Calculations on an isolated Rh adatom at an Bi-alloyed A-type step edge on Rh(111) (Bi in alternate edge sites) with transition-state theory on r²SCAN+rVV10 with PBEsol's prefactor (remark: this method missed its lab check on barriers; the adatom is metastable, as it's lower once it enters or rearranges the surface; the slab's magnetism may be an artefact; the added element's arrangement is assumed; only a scale, as the barrier is under 3 kT) yield a rate per path of hopping on the terrace (250 °C) of 1.3e+11 s⁻¹ and a rate per path of hopping on the terrace (400 °C) of 2.3e+11 s⁻¹.